Within r²SCAN+rVV10, KAu4Ga4 (space group P42/nmc) (remark: with spin-orbit coupling) is found to have an energy above competing phases of 51 meV/atom.
Within r²SCAN, La6N5 (space group C2/m) is found to have an energy of formation of -1.41 eV/atom.